When the reaction Rh(EtCp)(chd)* + H* → Rh(chd)* + EtCpH* on Rh(111) (EtCpH: 1-ethylcyclopentadiene, chd: 1,3-cyclohexadiene) is calculated with harmonic transition-state theory on r²SCAN+rVV10//rev-vdW-DF2 (remark: the same calculation in rev-vdW-DF2 missed its lab check on barriers; the path may rise further; only an estimate, as no saddle converged; the slab's lower magnetic state isn't used), the log₁₀(k1/s⁻¹), forward step, per site with θ = 1 for each adsorbed reactant, T = 200 °C is 5.6, the log₁₀(k1/s⁻¹), forward step, per site with θ = 1 for each adsorbed reactant, T = 300 °C is 6.8, the log₁₀(k1/s⁻¹), forward step, per site with θ = 1 for each adsorbed reactant, T = 400 °C is 7.7 and the log10 kb (s⁻¹ per site, unit coverages) at 300 °C is -5.2.
When Mn in an interstitial position in germanium-I (spin magnetic moments of 5 and 4 μB in charge states +2 and +1, respectively) is calculated with HISS (remark: from an extrapolated curve; such barriers missed their lab check, and real ones can be far lower), the classical electron trapping barrier from configuration-coordinate potential energy curves, defect charge +2 before capture is 0.33 eV.
We ran B3LYP-D4/C-PCM on the second intermediate in the aqueous cleavage of the B-O bond of B(OH)2-OPO(OH)2 (a cluster model of borophosphosilicate glass) by OH⁻ (3 further explicit waters, etchant at 1 mol/L, associative path; at this point: adduct) and found that its interatomic distance r(B-O) for the bond to the departing group is 1.538 Å.
We ran r²SCAN with semicore states on an O atom (bonded to 3 In at 2.01 to 2.14 Å) in amorphous In-Ga-Zn-O (In:Ga:Zn = 4:1:1) (sample 3, generated by quenching, no defect introduced) (remark: such values missed their lab check; a learned potential made the glass) and found that its ¹⁷O C_Q is 5.42 MHz.
We ran GGA-PBEsol on the band of the Ru-C stretch of CH bonded to two C and Ru (mixed with the skeletal bend at Ru bonded to five C and two O; skeletal bend at CH bonded to two C and Ru; one mode per cell) at the reacting site after the step O-H* + Ru(EtCp)(dmpd) → O-Ru(EtCp)* + Hdmpd (dmpd = 2,4-dimethylpentadienyl) on alpha-cristobalite SiO₂ (101) surface carrying 4.9 × 10¹⁴ single silanols/cm² (cell covering 1.6 square nanometres) (remark: not checked against measurements; the product may have lower forms; less sure, as it couples to atoms that were held) and found that its IIR per cell (E ⊥ surface) is 0.7 km/mol.
When an In atom (bonded to 5 O; to 6 O without the defect; 2.56 Å from the defect) at an O vacancy (charge +2; the missing O was bonded to 1 In and 3 Zn; nearest metals Zn at 2.0 Å, Zn at 2.3 Å, In at 2.6 Å, Zn at 2.7 Å and Zn at 3.3 Å) in amorphous In-Zn oxide (In:Zn = 1:3) is calculated with LAK on r²SCAN geometries (remark: such values missed their lab check, which had only other elements; a learned potential made the glass), the ¹¹⁵In quadrupole coupling C_Q (eQV_zz/h) is 300 MHz.
We ran GGA-PBEsol on wz-AlN:Ga,Gd with 16.7% Ga and 16.7% Gd as percentages of all cation sites (cell and ions relaxed to zero stress, one Al₃₂Ga₈Gd₈N₄₈ SQS cell, single ferroelectric domain) (remark: not checked against measurements) and found that its piezoelectric tensor component e33 is 1.58 C/m², its piezoelectric tensor component e31 is -0.62 C/m², its piezoelectric tensor component e15 is -0.40 C/m² and its e31,f is -1.24 C/m².
When H2 adsorbed on Ru(0001) precovered with 2.9 tmm per nm² (1.02 nm² cell, tmm: trimethylenemethane) is calculated with RPBE//rev-vdW-DF2 (remark: the same calculation in rev-vdW-DF2 missed its lab check on clean surfaces; an adsorbed state may be short-lived), the chemisorption or physisorption energy (negative if bound) is 0.09 eV.
When hydrogen interstitial defect in amorphous In-Ga-Zn oxide of metal composition In:Ga:Zn = 2:1:3 (162-atom supercell, sample 2) is calculated with r²SCAN + transition-state theory (remark: a learned potential made the glass; the activation energy is too high, to judge by measurements), the base-10 logarithm of the defect diffusivity in cm²/s at 100 °C in the +1 charge state is -17.2, the base-10 logarithm of the defect diffusivity in cm²/s at 200 °C in the +1 charge state is -13.7, the base-10 logarithm of the defect diffusivity in cm²/s at 300 °C in the +1 charge state is -11.5 and the base-10 logarithm of the defect diffusivity in cm²/s at 400 °C in the +1 charge state is -10.0.
We ran CCSD(T)//PBE0-D3(BJ) on the gas-phase reaction AlMe2Cl + NH3 → AlMeCl(NH2) + CH4 (remark: not checked against measurements; the barrier from the reactants' complex may be much higher) and found that its one-step activation enthalpy at 298 K relative to the separated reactants is 20.2 kJ mol⁻¹.
We ran harmonic transition-state theory on rev-vdW-DF2 on Ti(NH)Cl₄* → Ti(HCl)NCl₃* on N/Ti-terminated TiN(100) (remark: this method missed its lab check on barriers; no saddle was found on the path) and found that its log10 of the forward rate constant in s⁻¹ at 200 °C is -0.3, its log10 of the forward rate constant in s⁻¹ at 300 °C is 2.3 and its log10 of the forward rate constant in s⁻¹ at 400 °C is 4.1.
We ran CCSD(T)//ωB97X-D3(BJ) on the formation of the BF⁺/H⁻ ion pair in electron collisions with free BHF molecules (remark: not checked against measurements) and found that its thermodynamic threshold energy at 0 K is 12.34 eV.